At the r²SCAN+rVV10 level, the reaction N-H* + RuO4 → N-RuO3(OH)* on AlN(0001), with NH2 on three in four of the top Al atoms and NH3 on the rest (1.00 nm² cell) (remark: the polar slab has an unscreened field) shows a QTAIM charge of the reacting N atom at the transition state of -1.54 e, a QTAIM charge of the reacting H atom at the transition state of 0.56 e, a QTAIM charge of the reacting Ru atom at the transition state of 2.31 e and a QTAIM charge of the reacting O atom at the transition state of -0.93 e.
According to rev-vdW-DF2//r²SCAN+rVV10, the reaction Al(hfac)2* + F* + Hhfac(g) → Al(hfac)3* + HF(g) at the added Al atom (originally bonded to 5 F) on (01-12) face of α-AlF3 after addition of one AlF3 formula unit (surface area of 1.92 nm² per cell) (remark: not checked against measurements; a state may be metastable; crowded by its periodic images) has an energy of reaction for ligand uptake of 0.10 eV.
At the r²SCAN+rVV10 level, yttrium ad-atom on a single freestanding sheet of 2H-phase MoSe2 (remark: the same atoms are lower as another defect; such values missed their lab check) shows a (+/0) donor level above the valence band of 1.01 eV, a (+/0) donor level below the conduction band of 0.56 eV, a Fermi-level position of the +1/0 charge-state transition, with the vacuum level as zero of -4.57 eV, a (0/-) acceptor level above the valence band of 1.83 eV, a (0/-) acceptor level below the conduction band of -0.25 eV and a Fermi-level position of the 0/-1 charge-state transition, with the vacuum level as zero of -3.75 eV.
According to HSE, the O2 interstitial in amorphous InGaZnO4 with a low mass density of 5.53 g cm⁻³ (site bordering a void, geometry at charge 0: spin-triplet O2, both O atoms without metal bonds) (remark: a learned potential made the glass; not checked against measurements, and a related check on crystals missed; one site in one model; includes a lasting rearrangement of the glass) has a (0/-) acceptor level below the conduction band of 0.47 eV and a (-/2-) double acceptor level below the conduction band of 0.65 eV.